Task: estimate the r²SCAN result for InPd8Si2 (No. 12).
Answer: avg. Bader charge (Pd) -0.36 e, avg. Bader charge (In) 0.76 e and avg. Bader charge (Si) 1.06 e

Q: What does r²SCAN give for SnRhLa3 (No. 62)?
A: The avg. Bader charge (La) is 1.22 e, the avg. Bader charge (Rh) is -1.84 e and the avg. Bader charge (Sn) is -1.83 e.

Task: estimate the r²SCAN result for MnCrSb2 (No. 164).
Answer: avg. Bader charge (Cr) 0.74 e, avg. Bader charge (Mn) 0.71 e and avg. Bader charge (Sb) -0.73 e

Task: estimate the r²SCAN result for NaGeCO7P (No. 11).
Answer: avg. Bader charge (Na) 0.91 e, avg. Bader charge (Ge) 2.65 e, avg. Bader charge (C) 2.32 e, avg. Bader charge (P) 3.92 e and avg. Bader charge (O) -1.40 e

Q: What does r²SCAN give for GaZn2LaGe (No. 44)?
A: The avg. Bader charge (La) is 1.48 e, the avg. Bader charge (Zn) is -0.21 e, the avg. Bader charge (Ga) is -0.16 e and the avg. Bader charge (Ge) is -0.90 e.

Task: estimate the r²SCAN result for Al2La3Si2 (No. 12).
Answer: avg. Bader charge (La) 1.24 e, avg. Bader charge (Al) -0.24 e and avg. Bader charge (Si) -1.62 e

Q: What does r²SCAN give for Mg4LaGe2 (No. 136)?
A: The avg. Bader charge (La) is 1.40 e and the avg. Bader charge (Ge) is -2.91 e.

Task: estimate the r²SCAN result for Zn5RhLa2 (No. 63).
Answer: avg. Bader charge (La) 1.44 e, avg. Bader charge (Rh) -1.29 e and avg. Bader charge (Zn) -0.32 e

Task: estimate the r2SCAN+rVV10 result for ZrSCl3 (No. 13).
Answer: avg. Bader charge (Zr) 2.29 e, avg. Bader charge (S) -0.42 e and avg. Bader charge (Cl) -0.62 e

Q: What does r²SCAN give for Al2InAg4 (No. 156)?
A: The avg. Bader charge (Ag) is -0.46 e, the avg. Bader charge (In) is 0.15 e and the avg. Bader charge (Al) is 0.85 e.

Task: estimate the r2SCAN+rVV10 result for Tl3PaI2Br6 (C2/m).
Answer: avg. Bader charge (Tl) 0.67 e, avg. Bader charge (Pa) 2.41 e, avg. Bader charge (I) -0.60 e and avg. Bader charge (Br) -0.54 e

Task: estimate the r2SCAN+rVV10 result for Ba7Se5S (Cmcm).
Answer: avg. Bader charge (Ba) 1.30 e, avg. Bader charge (Se) -1.48 e and avg. Bader charge (S) -1.54 e

Task: estimate the r²SCAN result for In2Zn3Pd4 (No. 12).
Answer: avg. Bader charge (Pd) -0.56 e, avg. Bader charge (Zn) 0.33 e and avg. Bader charge (In) 0.62 e

Q: What does r²SCAN give for AlCa2 (No. 139)?
A: The avg. Bader charge (Ca) is 1.16 e and the avg. Bader charge (Al) is -2.33 e.

Q: What does r2SCAN+rVV10 give for Ba2OS (No. 166)?
A: The avg. Bader charge (Ba) is 1.46 e, the avg. Bader charge (O) is -1.49 e and the avg. Bader charge (S) is -1.43 e.

Q: What does r2SCAN+rVV10 give for ScLa2Sb3 (No. 12)?
A: The avg. Bader charge (La) is 1.56 e, the avg. Bader charge (Sc) is 1.61 e and the avg. Bader charge (Sb) is -1.58 e.

Q: What does r²SCAN give for BaSrGe2 (Pmc21)?
A: The avg. Bader charge (Ba) is 1.10 e, the avg. Bader charge (Sr) is 1.31 e and the avg. Bader charge (Ge) is -1.21 e.

Q: What does r2SCAN+rVV10 give for C7H7BrSe (Pna21)?
A: The avg. Bader charge (C) is -0.09 e, the avg. Bader charge (H) is 0.07 e, the avg. Bader charge (Se) is 0.26 e and the avg. Bader charge (Br) is -0.11 e.

Q: What does r2SCAN+rVV10 give for Cm2Se2S (No. 63)?
A: The mean net atomic charge of curium from Bader analysis is 1.80 e, the avg. Bader charge (Se) is -1.18 e and the avg. Bader charge (S) is -1.24 e.

Task: estimate the r²SCAN result for InS (No. 58).
Answer: avg. Bader charge (In) 0.97 e and avg. Bader charge (S) -0.97 e

Task: estimate the r²SCAN result for Co2FeMnP2 (No. 26).
Answer: avg. Bader charge (Mn) 0.88 e, avg. Bader charge (Fe) 0.14 e, avg. Bader charge (Co) 0.19 e and avg. Bader charge (P) -0.70 e

Q: What does r²SCAN give for Sc2ZrRh4Zn (R-3m)?
A: The avg. Bader charge (Sc) is 1.58 e, the avg. Bader charge (Zr) is 1.64 e, the avg. Bader charge (Rh) is -1.25 e and the avg. Bader charge (Zn) is 0.19 e.

Task: estimate the r²SCAN result for Ag7S2ClF2 (No. 44).
Answer: avg. Bader charge (Ag) 0.51 e, avg. Bader charge (S) -0.67 e, avg. Bader charge (Cl) -0.69 e and avg. Bader charge (F) -0.76 e

Task: estimate the r²SCAN result for In3Mo4Sc2C3 (No. 15).
Answer: avg. Bader charge (Sc) 1.58 e, avg. Bader charge (Mo) 0.80 e, avg. Bader charge (In) -0.49 e and avg. Bader charge (C) -1.64 e